Computed values

At the harmonic transition-state theory on rev-vdW-DF2 level, the reaction Rh(cyclo[CCHCHCHCH])(C2H4)2* → Rh(C2H4)2* + cyclo[CCHCHCHCH]* on Si-terminated MnP-type RhSi(011) (axes b < a < c) (remark: this method missed its lab check on barriers; an adsorbate's ring lies on the surface, and has nearly left its metal; the saddle has no imaginary mode on a rigid slab; the barrier may be too low, as DFT didn't follow the whole path) shows a log₁₀ of the forward rate constant k_f (s⁻¹) at 200 °C of 2.0, a log₁₀ of the forward rate constant k_f (s⁻¹) at 300 °C of 3.8 and a log₁₀ of the forward rate constant k_f (s⁻¹) at 400 °C of 5.1.

According to harmonic transition-state theory on r2SCAN+rVV10//rev-vdW-DF2, the SiCl4* → SiCl3* + Cl* elementary reaction on Si-terminated IrSi ((011) facet, axes b < a < c) with an Si precoverage of 7.6 per nm² (surface cell area 1.57 nm²) (remark: the same calculation in rev-vdW-DF2 missed its lab check on clean surfaces' barriers; the saddle is mainly another motion than the bond's breaking; may be too fast, as any rise to the separated fragments isn't counted) has a log₁₀ of the forward rate constant k_f (s⁻¹) at 200 °C of 7.5, a log₁₀ of the forward rate constant k_f (s⁻¹) at 300 °C of 8.3, a log₁₀ of the forward rate constant k_f (s⁻¹) at 400 °C of 8.9 and a log10 of the reactive sticking probability at 300 °C of -3.9.

At the harmonic transition-state theory on r2SCAN+rVV10//rev-vdW-DF2 level, the SiH3–H bond-breaking step SiH4* → SiH3* + H* on Si-terminated t-MoSi2(112) with 2.4 (CH3)3CN nm⁻² preadsorbed (surface cell area 1.65 nm²) (remark: the same calculation in rev-vdW-DF2 missed its lab check on clean surfaces' barriers) shows a log₁₀ of the forward rate constant k_f (s⁻¹) at 200 °C of 0.8, a log₁₀ of the forward rate constant k_f (s⁻¹) at 300 °C of 2.5, a log₁₀ of the forward rate constant k_f (s⁻¹) at 400 °C of 3.7, a lg(k_rev/s⁻¹) at 300 °C, site-normalised, unit coverages of -3.9 and a log10(reaction probability per collision from the gas) at 300 °C, site blocking by the layer ignored of -9.3.

At the harmonic transition-state theory on optB88-vdW//rev-vdW-DF2 level, the reaction Ru(cymene)(chd)* + O* → Ru(cyclo[CH2CHCHCHCHCH])(cymene)* + OH* on Ru(10-15) precovered with 5.9 O per nm² (1.69 nm² cell, chd: 1,3-cyclohexadiene, cymene: p-cymene) (remark: the same calculation in rev-vdW-DF2 missed its lab check on clean surfaces' barriers; the layer rearranges into a higher form than its reference, and a lower one may exist; an adsorbate's ring lies on the surface, and has nearly left its metal; an adsorbed state may be short-lived; it may split as it lands; the barrier may be far too high, as the path may not begin at the reactant's lowest pose; the search may have missed a lower arrangement of the layer; may be too fast, as any rise to the separated fragments isn't counted) shows a log₁₀(k_1/s⁻¹), forward step, per site with θ = 1 for each adsorbed reactant, T = 200 °C of -2.7, a log₁₀(k_1/s⁻¹), forward step, per site with θ = 1 for each adsorbed reactant, T = 300 °C of 0.1 and a log₁₀(k_1/s⁻¹), forward step, per site with θ = 1 for each adsorbed reactant, T = 400 °C of 2.0.